Computed values

HfWN2 in P-3m1 was studied in r2SCAN, where its formation enthalpy equals -0.90 eV per atom.
Sr2ZrTiO6 in Fm-3m was studied in rSCAN (remark: doubtful: it includes the strain energy of another functional's geometry), where its formation enthalpy equals -3.54 eV per atom.
CsRbMnH6 in F-43m was studied in PET-OMat-S+D3(BJ) (machine-learned potential), where its formation enthalpy equals -0.14 eV per atom.
MoVSe4 in P-6m2 was studied in PBE (remark: doubtful: it includes the strain energy of another functional's geometry), where its formation enthalpy equals -0.68 eV per atom.
AlPS4 in I-4 was studied in r2SCAN, where its formation enthalpy equals -0.71 eV per atom.
Within PBE, ScTaO4 in Pmn21 is found to have a formation enthalpy of -3.18 eV per atom.
Cd2PbP2 in P-4m2 was studied in PET-MAD-S 1.6 (machine-learned potential), where its formation enthalpy equals 0.07 eV per atom.
Ba2AlTaO6 in Fm-3m (relaxed from Fm-3m) was studied in LDA, where its formation enthalpy equals -3.42 eV per atom.
ordered InP0.6As0.4 in I-4m2 was studied in PET-OMAD-S (machine-learned potential), where its formation enthalpy equals -0.20 eV per atom.
In3BP4 in P-43m was studied in PET-OMat-S (machine-learned potential), where its formation enthalpy equals -0.09 eV per atom.
Within PBE, NiAs in Cmc21 is found to have a formation enthalpy of -0.29 eV per atom. When NiAs (hexagonal, P63/mmc) is measured, the formation enthalpy is -72 kJ/mol (298 K).
TaNbS4 in P-6m2 was studied in rev-vdW-DF2, where its formation enthalpy equals -1.30 eV per atom.
TaVN in P4/nmm was studied in r2SCAN+rVV10 (remark: doubtful: it includes the strain energy of another functional's geometry), where its formation enthalpy equals -1.06 eV per atom.
B2 KBr was studied in LDA, where its formation enthalpy equals -2.13 eV per atom. In experiments on KBr (Fm-3m), the formation enthalpy is -392.17 kJ/mol, or -2.0323 eV/atom (298 K).
Within LDA, Ga4Te2SeS in Pm (remark: doubtful: it includes the strain energy of another functional's geometry) is found to have a formation enthalpy of -0.43 eV per atom.
In6CrO12 in R-3 was studied in PBE (remark: doubtful: it includes the strain energy of another functional's geometry), where its formation enthalpy equals -1.40 eV per atom.
Within MACE-MPA-0 (machine-learned potential), Ta3WC4 in Pm-3m is found to have a formation enthalpy of -0.43 eV per atom.
Within LDA, PbMnCl6 in Pmma (remark: doubtful: it includes the strain energy of another functional's geometry) is found to have a formation enthalpy of -0.85 eV per atom.
Ge2SbBiS5 in P3m1 was studied in MACE-MPA-0 (machine-learned potential) (remark: doubtful: it includes the strain energy of another functional's geometry), where its formation enthalpy equals -0.24 eV per atom.
MoReS3Se in Pmm2 was studied in optB88-vdW (remark: doubtful: it includes the strain energy of another functional's geometry), where its formation enthalpy equals -0.77 eV per atom.
In3GaAl2P6 in P3m1 was studied in PET-OMat-S+D3(BJ) (machine-learned potential), where its formation enthalpy equals -0.32 eV per atom.
Within r2SCAN, ThPd2H2 in P6/mmm is found to have a formation enthalpy of -0.56 eV per atom.
Within r2SCAN, AlBNAs in R3m is found to have a formation enthalpy of -0.30 eV per atom.
Within WC, InFeO3 in R3c (ferromagnetically ordered) (remark: doubtful: it includes the strain energy of another functional's geometry) is found to have a formation enthalpy of -1.30 eV per atom.
Within PBEsol, BaGaGeH in P3m1 is found to have a formation enthalpy of -0.56 eV per atom.
MgZnSe2 in R-3m was studied in LDA, where its formation enthalpy equals -0.86 eV per atom.
VTa2NbC4 in Pmm2 was studied in LDA, where its formation enthalpy equals -0.61 eV per atom.
GaAlNAs in P3m1 was studied in PBE, where its formation enthalpy equals -0.31 eV per atom.
TaSiGe2 in P3m1 was studied in PBE, where its formation enthalpy equals 0.56 eV per atom.
Within r2SCAN, Ge6O in P-31c (remark: doubtful: it includes the strain energy of another functional's geometry) is found to have a formation enthalpy of 0.31 eV per atom.
Within PET-OMat-S (machine-learned potential), InGaAl2N4 in P3m1 is found to have a formation enthalpy of -0.77 eV per atom.
Within TPSS, Na2Mn2AsSb in P4mm (remark: doubtful: it includes the strain energy of another functional's geometry) is found to have a formation enthalpy of -0.32 eV per atom.